DFT results

crystal & space group & case & functional & remark & result \\
\hline
kagome SnFe & - & - & DFT-r2SCAN & - & energy of the cheapest swap of two unlike atoms 2.03 eV \\
orthorhombic HfGe & Pnma, No. 62 & V at infinite dilution & DFT-PBEsol & - & heat of solution of V 0.40 eV; heat of solution of V at saturation 1.19 eV; change of volume by one atom of V -6.2 Å³ \\
Cu2CdSnTeSe3 & Cm & - & r²SCAN+rVV10 & - & energy of formation -0.38 eV/atom \\
(110)-oriented tetragonal Ti$_2$HfP surface & P4$_2$/n, No. 86 & - & DFT-r2SCAN & on (110), with the saddle 0.61 eV below the gas & barrier to splitting gaseous NH3 in r2SCAN 0.00 eV \\